Calculated properties

Ca$_3$MnV$_4$(PO$_4$)$_8$ (space group C2/m) by r2SCAN+U -> bulk modulus B 83 GPa